First-principles data

formula & symmetry & theory & density of states within about 0.4 eV of the Fermi energy [states/eV per atom] \\
\hline
AgC$_2$Se$_2$O$_6$F$_6$ & P$\bar{1}$ & r2SCAN+D3(BJ) & 0.156 \\